Simulation summary

PBEsol on rescaled r2SCAN geometries gives a freestanding (100) thin film (t = 0.19 nm) of Ir in Fm-3m, no. 225 (1 atomic layer) (remark: the relaxation wasn't fully converged; functionals differ widely on its moments) a N(EF) of 2.83 states/(eV atom). r2SCAN on PBEsol geometries predicts that C atoms randomly occupying interstitial sites in Mo in Im-3m, no. 229 (3.0 per 100 lattice sites) has a N(EF) of 0.58 states/(eV atom). PBEsol predicts that vacancies created by randomly removing Si atoms in NiSi2 in Fm-3m, no. 225 (12.1 per 100 lattice sites, or 18% of the Si sites) (remark: not fully relaxed) has a N(EF) of 0.31 states/(eV atom). RPBE on rescaled r2SCAN geometries predicts that a freestanding (100) thin film (t = 3.06 nm) of Al3Sc in Pm-3m, no. 221 (15 atomic layers, both faces Al-terminated) has a N(EF) of 0.313 states/(eV atom). PBEsol on rescaled r2SCAN geometries gives a free-standing 0.44 nm diameter [100] nanowire of W in Im-3m (3 atoms per repeat) a N(EF) of 1.68 states/(eV atom). r2SCAN gives a free-standing 1.24 nm diameter [0001] nanowire of Os in P63/mmc (37 atoms per repeat) (remark: magnetic here, unlike the bulk, perhaps spuriously; functionals differ widely on its moments) a N(EF) of 0.925 states/(eV atom). LDA on PBEsol geometries predicts that randomly distributed P_Ti substitutional defects in Ti in P6_3/mmc, no. 194 (3.1 per 100 lattice sites) has a N(EF) of 1.0 states/(eV atom). PBEsol on rescaled r2SCAN geometries gives a freestanding (111) thin film (t = 1.77 nm) of RuSi in Pm-3m, no. 221 (21 atomic layers, both faces Si-terminated) a N(EF) of 0.173 states/(eV atom). PBEsol + non-self-consistent spin-orbit coupling gives a freestanding (111) thin film (t = 4.07 nm) of Pt in Fm-3m, no. 225 (18 atomic layers) a N(EF) of 1.76 states/(eV atom). r2SCAN on rescaled PBEsol geometries gives a freestanding [110]-oriented nanowire, 0.46 nm in diameter, of CoAl in Pm-3m, no. 221 (6 atoms per repeat, as Al3Co3) (remark: partly reconstructed from the ideal cut) a N(EF) of 0.293 states/(eV atom). PBEsol + non-self-consistent spin-orbit coupling on rescaled r2SCAN geometries gives a free-standing 0.8 nm thick (0001) film of MoP in P-6m2 (5 atomic layers, both faces Mo-terminated) (remark: functionals differ widely on its moments) a N(EF) of 1.21 states/(eV atom). r2SCAN on PBEsol geometries gives atomic site-swapping disorder in Mo3Si in Pm-3n, no. 223 (long-range order parameter 0.50, where 1 is ordered and 0 random) a N(EF) of 0.59 states/(eV atom) and an E − E_perfect per atom of 0.248 eV atom⁻¹. PBEsol gives randomly distributed Si_Ru substitutional defects in Ru in P6_3/mmc, no. 194 (3.1 per 100 lattice sites) a N(EF) of 0.79 states/(eV atom). LDA on PBEsol geometries gives vacancies created by randomly removing Ta atoms in TaN in P-6m2, no. 187 (11.8 per 100 lattice sites, or 24% of the Ta sites) (remark: a cell changed shape, which a film might not allow) a N(EF) of 0.27 states/(eV atom). PBEsol gives O atoms randomly occupying interstitial sites in TiSi2 in Fddd, no. 70 (11.9 per 100 lattice sites) (remark: the interstitials may not be on their most stable site; not fully relaxed) a N(EF) of 0.36 states/(eV atom). LDA on PBEsol geometries predicts that C atoms randomly occupying interstitial sites in Cu in Fm-3m, no. 225 (12.0 per 100 lattice sites) has a N(EF) of 0.32 states/(eV atom). r2SCAN on PBEsol geometries predicts that vacancies created by randomly removing Al atoms in Al3V in I4/mmm, no. 139 (D022 structure, 6.2 per 100 lattice sites, or 8% of the Al sites, begun with parallel moments) (remark: a cell changed shape, which a film might not allow; this functional tends to overestimate metals' moments) has a N(EF) of 0.24 states/(eV atom). RPBE on rescaled PBEsol geometries predicts that a free-standing 0.74 nm thick (11-20) film of Co in P63/mmc (6 atomic layers) has a N(EF) of 0.875 states/(eV atom). PBEsol predicts that O atoms randomly occupying interstitial sites in NiSi in Pnma, no. 62 (6.2 per 100 lattice sites) (remark: a cell changed shape, which a film might not allow; not fully relaxed) has a N(EF) of 0.31 states/(eV atom). r2SCAN on PBEsol geometries gives antisite disorder in Ni2Al3 in P-3m1 (long-range order parameter 0.90, where 1 is ordered and 0 random) a N(EF) of 0.29 states/(eV atom) and an E − E_perfect per atom of 0.077 eV atom⁻¹. r2SCAN predicts that a freestanding (111) thin film (t = 1.53 nm) of CoSi2 in Fm-3m, no. 225 (15 atomic layers, both faces Si-terminated and cut 0.77 Å above the next Co layer) has a N(EF) of 0.456 states/(eV atom). PBEsol on rescaled r2SCAN geometries predicts that a freestanding (110) thin film (t = 1.9 nm) of RuAl in Pm-3m, no. 221 (9 atomic layers, with 7.9 F atoms/nm² adsorbed in an ordered layer on the top face) has a DOS at EF per conductor atom of 0.863 states/(eV atom). PBEsol on rescaled r2SCAN geometries gives a freestanding (110) thin film (t = 0.7 nm) of Ta in Im-3m, no. 229 (3 atomic layers, with 6.5 N atoms/nm² adsorbed in an ordered layer on the top face) a DOS at EF per conductor atom of 1.14 states/(eV atom). PBEsol predicts that antisite disorder in Al5Mo in R-3c (long-range order parameter -0.01, where 1 is ordered and 0 random) (remark: a cell changed shape, which a film might not allow) has a N(EF) of 0.48 states/(eV atom) and an E − E_perfect per atom of 0.156 eV atom⁻¹.